Computed values

Task: estimate the HSE06 result for the yttrium scandium gallium nitride YSc2Ga2N5 (space group I4/mmm) (remark: doubtful).
Answer: electron effective mass m* 0.34 m_0

Task: estimate the mBEEF result for the cesium lead thallium chloride CsPbTlCl6 (space group P312).
Answer: electron effective mass m* 1.83 m_0

Q: What does SCAN give for the sodium zinc phosphide NaZnP (space group P6_3/mmc) (remark: doubtful)?
A: The electron effective mass m* is 0.16 m_0.

Task: estimate the SG4 result for CuGa3P2Te2 (space group P-4m2) (remark: doubtful: the gap is so narrow that the bands may be inverted).
Answer: electron effective mass m* 0.11 m_0

Task: estimate the r2SCAN result for Ag2PbCl4 (space group C2/m).
Answer: electron effective mass m* 0.75 m_0

Q: What does AM05+SOC give for the Li-Mg-Zr-Au compound LiMgZrAu (space group F-43m) (remark: doubtful: the gap is so narrow that the bands may be inverted)?
A: The electron effective mass m* is 0.49 m_0.

Q: What does r²SCAN+D4 give for In2Se2BrI (space group Cm)?
A: The electron effective mass m* is 0.21 m_0.

Q: What does optB86b-vdW give for the magnesium zinc platinum oxide MgZnPt2O6 (space group R3)?
A: The electron effective mass m* is 1.47 m_0.

Q: What does BEEF-vdW give for the sodium lithium telluride Na3LiTe2 (space group P-4m2)?
A: The electron effective mass m* is 0.23 m_0.

Q: What does MS2 give for the lead aluminum oxide PbAl2O4 (space group P6_322)?
A: The electron effective mass m* is 0.91 m_0.

Task: estimate the vdW-DF-C09 result for LaGeN2F (space group Cmcm).
Answer: electron effective mass m* 0.68 m_0

Q: What does HSE06 give for HfCrSi2C4 (space group P3m1)?
A: The electron effective mass m* is 0.30 m_0.

Q: What does r2SCAN give for Ca3SSe2 (space group P-3m1)?
A: The electron effective mass m* is 0.41 m_0.

Task: estimate the OFR2 result for Na3AgI3Br (space group Pm-3m).
Answer: electron effective mass m* 0.24 m_0

Q: What does r2SCAN give for Ba4N2HCl (space group R-3m)?
A: The electron effective mass m* is 0.74 m_0.

Task: estimate the r2SCAN result for TeSeO6 (space group Pnn2).
Answer: electron effective mass m* 0.43 m_0

Q: What does LDA give for BaMgBiH (space group P3m1)?
A: The electron effective mass m* is 0.26 m_0.

Task: estimate the r2SCAN result for the potassium sodium zinc phosphide KNaZn2P2 (space group P-3m1).
Answer: electron effective mass m* 0.18 m_0

Q: What does r2SCAN give for La2SeSO6Cl2 (space group Pm) (remark: doubtful: two programs disagree under PBEsol)?
A: The electron effective mass m* is 3.50 m_0.

Q: What does PBEsol give for SrIn2S2Se2 (space group Cccm)?
A: The electron effective mass m* is 0.23 m_0.

Q: What does TASK give for Sn5GeSi4 (space group Imm2)?
A: The electron effective mass m* is 0.14 m_0.

Task: estimate the r²SCAN+D4 result for the rubidium sodium selenide RbNaSe (space group P4/nmm).
Answer: electron effective mass m* 0.26 m_0

Task: estimate the r2SCAN result for the lithium silver gallium sulfide LiAgGa2S4 (space group I-42m).
Answer: electron effective mass m* 0.25 m_0

Q: What does r2SCAN give for the barium platinum oxide Ba2PtO4 (space group Cmmm) (remark: doubtful)?
A: The electron effective mass m* is 2.36 m_0.